DFT results

r2SCAN+rVV10 predicts that a C atom (in C9H17HfN2O3; bonded to H, O and 2 C; one of 2 alike) of the adsorbed product of the step O-Hf(C5H5)(NMe2)2* + O3 → O-Hf(NMe2)2(C5H5O3)* (earlier: HfCp(NMe2)3 binds at O-H and loses NMe2 as HNMe2) on (101)-oriented α-cristobalite SiO2 with a single-silanol surface concentration of 4.9 × 10¹⁴ cm⁻² (surface concentration Γ = 0.61 nm⁻²) (remark: the product may have lower forms) has an interatomic distance between bonded C and H atoms of 1.09 angstrom, an interatomic distance between bonded C and O atoms of 1.44 angstrom, a minimum C–C bond length of 1.54 angstrom, a maximum bond distance r_max(C–C) of 1.56 angstrom and a perpendicular height above the outermost heavy atom of the adsorbate-free substrate of 1.7 angstrom.